First-principles data

DFT-r2SCAN predicts that δ′-niobium mononitride [#194] has a unit-cell parameter a of 2.970 Å, a lattice parameter c of 5.580 Å, a crystal density of 8.331 g/cc, a mean nearest-neighbor separation of 2.210 Å, a shortest N–neighbor distance in the first coordination shell of 2.210 Å and a largest N–ligand distance in the first coordination shell of 2.210 Å. Experimentally, it has a = 2.967, c = 5.538 Å (B8_1). Experimentally, NbN (phase not stated) has a density of 8470 kg/m³.
DFT-r2SCAN gives NiCu2 [#139] (-0.8% uniaxial strain along [110]) a unit-cell parameter a of 2.492 Å, a lattice parameter c of 10.65 Å, a crystal density of 9.329 g/cc, a mean nearest-neighbor separation of 2.478 Å, a shortest Cu–neighbor distance in the first coordination shell of 2.478 Å and a largest Cu–ligand distance in the first coordination shell of 2.540 Å.
DFT-r2SCAN gives Rb2InScS4 [#10] a unit-cell parameter a of 6.782 Å, a cell length b of 3.876 Å, a lattice parameter c of 7.934 Å, a crystal density of 3.817 g/cc, a mean nearest-neighbor separation of 2.798 Å and an interaxial angle β in the conventional cell of 106.8 deg.
HSE06+D3 gives silicon(IV) selenide [#164] a unit-cell parameter a of 3.458 Å, a lattice parameter c of 6.258 Å, a crystal density of 4.768 g/cc, a mean nearest-neighbor separation of 2.444 Å and an avg. distance from Se to its 3 NNs of 2.444 Å. Experimentally, SiSe2 (Ibam) has a density of 3.65 g/cm³.
DFT-r2SCAN gives Al2CS [#122] a unit-cell parameter a of 5.015 Å, a lattice parameter c of 9.680 Å, a crystal density of 2.675 g/cc and a mean nearest-neighbor separation of 2.061 Å.
DFT-r2SCAN predicts that Cd5Sn3Se8 [R-3m] (-3% biaxial strain in the (0001) plane) has a unit-cell parameter a of 7.989 Å, a lattice parameter c of 20.68 Å, a crystal density of 6.753 g/cc, a mean nearest-neighbor separation of 2.848 Å, a shortest Se–neighbor distance in the first coordination shell of 2.816 Å and a largest Se–ligand distance in the first coordination shell of 2.944 Å.
DFT-PBEsol gives A-type Y2O3 [P-3m1] a unit-cell parameter a of 3.637 Å, a lattice parameter c of 5.783 Å, a crystal density of 5.660 g/cc and a mean nearest-neighbor separation of 2.257 Å. As measured, Y2O3 (Ia-3) has a density of 5.01 g/cm³ (theoretical density).
DFT-PBEsol gives Ba2Ni2In [R-3m] a unit-cell parameter a of 4.429 Å, a lattice parameter c of 28.46 Å, a crystal density of 5.223 g/cc, a mean nearest-neighbor separation of 2.704 Å, a shortest Ni–neighbor distance in the first coordination shell of 2.587 Å and a largest Ni–ligand distance in the first coordination shell of 2.880 Å.
DFT-r2SCAN predicts that InGa4P3Sb2 [R3m] (+1.5% biaxial strain in the (0001) plane) has a unit-cell parameter a of 4.178 Å, a lattice parameter c of 50.17 Å, a crystal density of 4.797 g/cc, a mean nearest-neighbor separation of 2.480 Å, a shortest Sb–neighbor distance in the first coordination shell of 2.595 Å and a largest Sb–ligand distance in the first coordination shell of 2.656 Å.
DFT-PBEsol gives chalcopyrite copper aluminum telluride (at 1 GPa) a unit-cell parameter a of 5.965 Å, a lattice parameter c of 11.88 Å, a crystal density of 5.432 g/cc, a mean nearest-neighbor separation of 2.558 Å, a shortest Te–neighbor distance in the first coordination shell of 2.536 Å and a largest Te–ligand distance in the first coordination shell of 2.624 Å. As measured, CuAlTe2 (chalcopyrite, I-42d) at ambient pressure has a = 5.976, c = 11.8 Å (298 K) and a density of 5.47 g/cm³ (298 K).
DFT-r2SCAN predicts that ScGaN2 [#156] (-4.5% uniaxial strain along [1-100]) has a unit-cell parameter a of 3.274 Å, a lattice parameter c of 5.343 Å, a crystal density of 4.639 g/cc, a mean nearest-neighbor separation of 1.974 Å, a shortest Ga–neighbor distance in the first coordination shell of 1.945 Å and a largest Ga–ligand distance in the first coordination shell of 2.018 Å.
DFT-r2SCAN gives lanthanum monogermanide [#11] a unit-cell parameter a of 4.629 Å, a cell length b of 4.127 Å, a lattice parameter c of 6.127 Å, a crystal density of 6.482 g/cc, a mean nearest-neighbor separation of 2.944 Å and an avg. distance from Ge to its 9 NNs of 3.121 Å.
DFT-r2SCAN predicts that SnGeSi [Imm2] has a unit-cell parameter a of 4.148 Å, a cell length b of 4.163 Å, a lattice parameter c of 17.77 Å, a crystal density of 4.751 g/cc and a mean nearest-neighbor separation of 2.522 Å.
DFT-r2SCAN predicts that Be2SeTe [#115] has a unit-cell parameter a of 3.837 Å, a lattice parameter c of 5.410 Å, a crystal density of 4.682 g/cc and a mean nearest-neighbor separation of 2.317 Å.
DFT-r2SCAN gives K4Na2AsP [#187] a unit-cell parameter a of 5.267 Å, a lattice parameter c of 10.41 Å, a crystal density of 2.046 g/cc and a mean nearest-neighbor separation of 3.229 Å.
DFT-r2SCAN gives BaCaAuSb [#216] a unit-cell parameter a of 7.918 Å, a crystal density of 6.639 g/cc and a mean nearest-neighbor separation of 3.428 Å.
DFT-HSE06 gives Al3BP4 [#25] a unit-cell parameter a of 3.665 Å, a cell length b of 7.434 Å, a lattice parameter c of 5.301 Å, a crystal density of 2.479 g/cc and a mean nearest-neighbor separation of 2.182 Å.
DFT-r2SCAN predicts that Nb4B2SnTe [P-6m2] (+1.2% uniaxial strain along [11-20]) has a unit-cell parameter a of 3.424 Å, a lattice parameter c of 13.11 Å, a crystal density of 7.922 g/cc, a mean nearest-neighbor separation of 2.438 Å, a shortest B–neighbor distance in the first coordination shell of 2.277 Å and a largest B–ligand distance in the first coordination shell of 2.300 Å.
DFT-HSE06 gives ZnSiPAs [I212121] a unit-cell parameter a of 5.491 Å, a cell length b of 5.536 Å, a lattice parameter c of 10.70 Å, a crystal density of 4.070 g/cc and a mean nearest-neighbor separation of 2.321 Å.
DFT-r2SCAN predicts that Mg2ScSn [P4/mmm] (-1.2% biaxial strain in the (001) plane) has a unit-cell parameter a of 4.304 Å, a lattice parameter c of 4.596 Å, a crystal density of 4.140 g/cc, a mean nearest-neighbor separation of 3.043 Å, a shortest Sc–neighbor distance in the first coordination shell of 3.043 Å and a largest Sc–ligand distance in the first coordination shell of 3.148 Å.
r2SCAN+D3(BJ) predicts that C2F6S [#11] (at 1 GPa) has a unit-cell parameter a of 5.480 Å, a cell length b of 6.993 Å, a lattice parameter c of 6.041 Å, a crystal density of 2.508 g/cc, a mean nearest-neighbor separation of 1.440 Å and a shortest F–neighbor distance in the first coordination shell of 1.348 Å.
HSE06+D3 predicts that SrCaI4 [P2/m] (-2% biaxial strain in the (100) plane) has a unit-cell parameter a of 7.263 Å, a cell length b of 4.555 Å, a lattice parameter c of 7.921 Å, a crystal density of 4.026 g/cc, a mean nearest-neighbor separation of 3.161 Å and a shortest I–neighbor distance in the first coordination shell of 3.140 Å.
DFT-HSE06 gives Rb2LiYCl6 [#225] a unit-cell parameter a of 10.40 Å, a crystal density of 2.832 g/cc and a mean nearest-neighbor separation of 2.804 Å. As measured, Rb2LiYCl6 (Fm-3m) has a = 10.344 Å (elpasolite (cubic K2NaAlF6 type), powder X-ray diffraction).
DFT-r2SCAN gives Hg4Se3Te [#160] a unit-cell parameter a of 4.443 Å, a lattice parameter c of 43.52 Å, a crystal density of 7.813 g/cc, a mean nearest-neighbor separation of 2.693 Å, a shortest Te–neighbor distance in the first coordination shell of 2.794 Å and a largest Te–ligand distance in the first coordination shell of 2.836 Å.